formula  space group  system  functional  γ_surf [J m⁻²]
MgTi5Cr6Ge6  Amm2  (100) surface  r2SCAN meta-GGA  1.66